Crystal  Case  Functional  Remark  Enthalpy at 298 K relative to the separated reactants [kJ/mol]
prereaction complex for gas-phase formation of TiH₃F and HF from TiH₂F₂ and H₂ by protonolysis  singlet spin state  PBE0-D3(BJ)//ωB97X-D3(BJ)  not checked against measurements  0.1